Calculated properties

At the r²SCAN+rVV10 level, a C atom (bonded to 3 H and C; one of 2 alike) of intact adsorbed InMe2(OiPr) on silanol-terminated SiO₂ (α-cristobalite, (101) face) with 4.9 single ≡Si–OH sites per nm² (coverage 0.61 per nm²) (remark: at best metastable, as a reacted form is lower) shows a carbon–hydrogen bond length of 1.09 Å, a C–C bond length of 1.52 Å and a height above the topmost non-hydrogen atom of the adsorbate-free surface of 2.1 Å.
According to r²SCAN, a Ge-for-Y substitution in cubic Y₂O₃ (on the Y site with 6 O neighbours at a mean 2.28 Å, net spin 1 μB at charge 0 and 0 μB at charge -1) (remark: one charge is never the lowest (negative U); one vibration describes it poorly; such barriers missed their lab check, and real ones can be far lower) has a classical electron-capture energy barrier from the crossing of the configuration-coordinate curves, initial charge 0 of 0.29 eV and an Eb (Marcus), electron capture, q = 0 of 0.15 eV.
At the PBEsol (partly with r²SCAN force constants) + T-matrix and Boltzmann transport level, a Mn-for-Hf substitution in monoclinic HfO₂ (charge -2, 5 unpaired electrons, no free-carrier scattering, 1e20 defects/cm³) (remark: the same calculation in r2SCAN missed its lab check on dopants that give free carriers; the defect's scattering is probably a little low; leaves out scattering by the defect's spin or reorientation; the host's anharmonic force constants fit less well than usual) shows an average rate of phonon scattering by defects at 1.5 THz of 4.5 ns⁻¹, an average rate of phonon scattering by defects at 2 THz of 15 ns⁻¹, an average rate of phonon scattering by defects at 3 THz of 43 ns⁻¹, an average rate of phonon scattering by defects at 4 THz of 56 ns⁻¹, an average rate of phonon scattering by defects at 6 THz of 51 ns⁻¹ and an average rate of phonon scattering by defects at 8 THz of 93 ns⁻¹.
According to rev-vdW-DF2, SiH₄* + Br* → SiH₃* + HBr* on Mo₃Si(110) (Si termination, precovered with 7.4 Br per nm²) (1.35 nm² cell) (remark: this method missed its lab check on clean surfaces' barriers; the layer rearranges into a higher form than its reference, and a lower one may exist; an adsorbed state may be short-lived; the barrier may be too high, as the path starts above the reactants' lowest state; only an estimate, as no saddle converged) has an ETS − E(separately adsorbed products) of 2.84 eV.
At the LAK on r²SCAN geometries level, an O atom (bonded to 2 Ga and 1 Zn; 3.52 Å from the defect) at an O vacancy holding one H (charge -1; as H on metal; the missing O was bonded to 2 Ga and 2 Zn; nearest metals Zn at 1.6 Å, Ga at 1.8 Å, Ga at 2.1 Å, Zn at 2.2 Å and Ga at 3.2 Å) in non-crystalline Ga-Zn oxide of metal composition Ga:Zn = 5:1 (remark: such values missed their lab check; a learned potential made the glass; metals trap two of the electrons) shows a ¹⁷O NMR quadrupolar coupling parameter C_Q of -2.34 MHz.
At the RPBE//rev-vdW-DF2 level, Co(EtCp)2 adsorbed on Si-terminated CoSi2(111) precovered with 4.7 I per nm² (1.49 nm² cell) (remark: the same calculation in rev-vdW-DF2 missed its lab check on clean surfaces; includes a transfer of charge that depends on the cell, and is probably overstated) shows an adsorption energy, with more negative values meaning stronger binding of 0.00 eV and a coverage-induced change in adsorption energy from the clean surface (positive if weaker) of 0.57 eV.
At the r²SCAN+rVV10 on r²SCAN geometries level, (0001) cleavage through a layer of substitutional Au on Ru sites in Ru in P6₃/mmc (3.95 Au per nm² or 1 per 4 primitive cells of the plane, neutral cell, cut between atomic planes 2.13 Å apart) (remark: not checked against measurements) shows a change in the work of rigid separation from the pure host value, per gold atom of -1.62 eV, a maximum traction under rigid separation (estimated at the r2SCAN peak-traction opening) of 36.4 GPa and a relative change in peak traction compared with the pure crystal, estimated at the r2SCAN peak opening of -13.3 %.
At the HSE06-D3(BJ)//r²SCAN+rVV10 level, the etch reaction PbF2(s) + 2 H(Me2amd)(g) → Pb(Me2amd)2(g) + 2 HF(g) (Me2amd = N,N'-dimethylacetamidinate) of PbF₂ (bulk) in Fm-3m (remark: only r2SCAN+rVV10 has a lab check's verdict) shows an overall energy of reaction per atom etched of 2.84 eV.
According to PBEsol ΔSCF on HSE06 geometries, an O atom (bonded to 1 Si at 1.59 Å and 1 Hf at 1.97 Å with an angle of 129°; 3.0 Å from the defect's centre; 0.3 Å into the amorphous SiO2 from the SiO2/HfO2 interface nearest the channel's upper face) at an O vacancy (charge 0; 0.9 Å into the amorphous HfO2 from the SiO2/HfO2 interface nearest the channel's upper face) in a stack of film of HfO₂ on SiO₂-covered Si(110) (remark: atoms' shifts narrowly missed their lab check; one small model of the interface) has a ΔEB(O 1s) relative to the average inside the defect-free amorphous SiO₂ on the upper channel surface of -1.43 eV, a ΔEIS(O 1s) relative to the mean line in defect-free amorphous SiO₂ on the channel's upper face of -0.84 eV and a relaxation (final-state) component of the O 1s BE shift with respect to the mean line in the undefected amorphous SiO₂ on the channel's upper face of -0.59 eV.
At the LAK ΔSCF on r²SCAN geometries level, a Zn atom (neighbours O at 1.89, 1.97 and 2.06 Å; H at 1.60 Å; nearest metal Zn at 2.80 Å; 1.6 Å from the defect) at interstitial H (charge -1; as H on metal; nearest metals Zn at 1.6 Å, In at 2.0 Å, Zn at 2.4 Å, Zn at 2.7 Å and Zn at 3.1 Å) in amorphous In-Zn oxide (In:Zn = 1:1) (remark: not checked against measurements; a learned potential made the glass; usually not the lowest form at this charge; includes a lasting rearrangement of the glass; without the cell's charged background, about 0.2 eV higher per unit of positive charge) shows an EB(Zn 2p) − ⟨EB(Zn 2p, defect-free film)⟩ of -0.19 eV.
At the HSE06 on r²SCAN geometries level, an H atom (neighbours Ga at 1.67 Å (which has 4 O), Zn at 1.86 Å (4 O); nearest O at 2.43 and 2.50 Å) at an O vacancy holding one H (charge 0; as H on metal; the missing O was bonded to 2 Ga and 2 Zn; nearest metals Ga at 1.8 Å, Ga at 2.0 Å, Zn at 2.1 Å, Zn at 2.7 Å and Zn at 2.8 Å) in amorphous Ga-Zn oxide (Ga:Zn = 2:1) (remark: not checked against measurements; a learned potential made the glass; this form is never the stable one in HSE06) shows an isotropic part of the ¹H hyperfine tensor of 146 MHz, a ¹H hyperfine coupling tensor principal component (smallest in magnitude) of 141 MHz, an intermediate-magnitude principal value of the ¹H hyperfine tensor of 144 MHz and a principal ¹H hyperfine coupling constant of greatest magnitude of 152 MHz.
At the HSE level, a Mo-for-Al substitution in luzonite Ga₀.₇₅Al₀.₂₅As in P-43m (an ordered alloy) shows a shortest Mo–As bond length, q = +1 of 2.47 Å, an off-center displacement of Mo (charge state +1) of 0.02 Å, a shortest Mo–As bond length, q = 0 of 2.46 Å, an off-center displacement of Mo (charge state 0) of 0.01 Å, a shortest Mo–As bond length, q = -1 of 2.44 Å and an off-center displacement of Mo (charge state -1) of 0.01 Å.